Simulation summary

Y₃Al₂ [P4/mbm], wavelength: 633, thickness: 10 by PBEsol, from the optical spectrum -> plasma energy of the free electrons 2.53 eV
CaAu₂Cl₄ [I4/mcm] by hybrid DFT (HSE06) (remark: without LO-TO splitting) -> highest zone-center phonon frequency 346 cm-1
RaSrPbF₆ [Imm2] by hybrid DFT (HSE06) -> formation energy -3.45 eV/atom
HgTi(BO₃)₂ [R3̄] by r2SCAN+D4 -> net magnetic moment 0.00 μB/atom
Cs₂TlIrCl₆ [Fm3̄m] by DFT-PBEsol -> net magnetic moment 0.00 μB/atom
ScPtP [Pnma] by DFT (r2SCAN) -> width of the hyperbolic range of photon energy 0.00 eV, chroma C* 2, lightness L* 76, redness a* -1, yellowness b* 1, share of sunlight that a flat surface absorbs 52 %
Sb₂As₂O₃Cl₆ [P4̄] by r2SCAN+rVV10 -> formation energy -1.12 eV/atom
CaMg2F6 [P-31m] by DFT (r2SCAN) -> density 3.00 g/cm³, energy above competing phases 25 meV/atom, cohesive energy 5.14 eV/atom
Rb2AgPdCl5 [P4/mmm] by DFT (r2SCAN) -> net magnetic moment 0.00 μB/atom
HfS₃ (hafnium trisulfide) [P2₁/m], temperature: 300 by Boltzmann equation in r2SCAN+D4 -> mean lattice thermal conductivity at 300 K by the Boltzmann equation in r2SCAN 12.58 W/(m K)
Ru2PdBe2 [I4/mmm] by linear response in PBEsol -> electron-phonon coupling λ 0.46
YCuMgS₃ [Cmcm] by r2SCAN with independent particles and HSE06's gap, where absorption reaches 1 per μm (remark: by direct transitions alone, 0.59 eV above the indirect gap) -> photon energy at which absorption reaches 1 per μm 2.68 eV
Ag4PbSI4 [P63mc] by DFT (r2SCAN) -> formation energy -0.36 eV/atom
NaTaSi₂O₇·3H₂O [P1] by DFT (r2SCAN) -> formation energy -2.07 eV/atom
L10 PtCd by DFT-PBEsol -> phonon-limited resistivity at 300 K 3.5 μΩ cm
Hg₂As₃Br [C2/c] by hybrid DFT (HSE06) -> volume 26.3 Å³/atom
Y₃Al₇C₇ [P3̄] by DFT (r2SCAN) -> formation energy -0.37 eV/atom
Mo₄Ni₃Al₅B₄ [Pmm2] by DFT (r2SCAN) -> net magnetic moment 0.00 μB/atom
Pd₃TlInSe₂ [R3̄m] by DFT-PBE -> formation energy -0.39 eV/atom
TiTa₅AuGe [Pmm2] by DFT (r2SCAN) -> net magnetic moment 0.00 μB/atom
LuPd2Sn [Fm-3m] by DFT-PBEsol -> logarithmic mean energy of the phonons that couple 6.7 meV, London penetration depth without defects 55 nm, coherence length without defects 206 nm, spread of the superconducting gap over the Fermi surface 60 %, product of λ and the phonons' mean square energy 53 meV²
BiGeO₂(AsO₄) [P1] by a calculation of effective masses (r2SCAN on HSE06's structure, without spin-orbit coupling) -> mean hole mass in r2SCAN 2.50 mₑ, density-of-states mass of the electrons 1.93 mₑ, electron mass in the lightest direction 0.78 mₑ, electron mass in the heaviest direction 1.55 mₑ, electrons' distance to the next band at their edge 0.92 eV, density-of-states mass of the holes 3.20 mₑ
AlB₂ (aluminum diboride) [P6/mmm] by DFT (r2SCAN) -> phonon-limited resistivity at 300 K along the best direction 3.55 μΩ cm, ratio of the highest to the lowest resistivity by direction 1.19, phonon-limited resistivity at 77 K by Ziman's formula in r2SCAN 0.12 μΩ cm, rise of the phonon-limited resistivity with temperature at 300 K in r2SCAN 0.55 % per K, Drude lifetime of the electrons at 300 K in r2SCAN 14.6 fs, plasma energy in r2SCAN 9.19 eV
SrMgSbH [P3m1] by DD-r2SCANH with spin-orbit coupling -> excess of the least direct gap over the band gap by DD-r2SCANH 0.80 eV
K₂TeO₃ (potassium tellurite) [P3̄] by DFT (r2SCAN) -> formation energy -1.64 eV/atom
Tc₄Pt₅B [R3m] by DFT (r2SCAN) -> density 16.39 g/cm³, energy above competing phases 136 meV/atom, cohesive energy 6.10 eV/atom, states at Fermi level 0.95 per eV per atom
CaSiF6 [R-3] by hybrid DFT (HSE06) -> calculated band gap 10.37 eV
CaPb₂F₆ [P6̄2m] by DFT (r2SCAN) -> density 7.38 g/cm³, cohesive energy 4.54 eV/atom
CaLa₅PtCu [Amm2] by DFT (r2SCAN) -> volume 32.3 Å³/atom
D019 Ti3Ga [P63/mmc] by DFT (r2SCAN) -> formation energy -0.35 eV/atom
RbYBeS3 [Cmcm] by r2SCAN+rVV10 -> volume 24.2 Å³/atom
pseudobrookite-type Sc₂TiO₅ by hybrid DFT (HSE06) -> calculated band gap 4.92 eV